DFT results

HSE06 run on Fe5Co3B8 (Pmm2) (remark: doubtful: it includes the strain energy of another functional's geometry) finished: energy of formation = -0.1 eV/atom
PBEsol run on hexagonal WO₃ (P6/mmm, hexagonal), Ti substitutional on W (Ti_W), dopant: Ti, 11.1% (remark: doubtful) finished: net spin moment of the cell = 0.213 μB, largest spin moment on one atom = 0.020 μB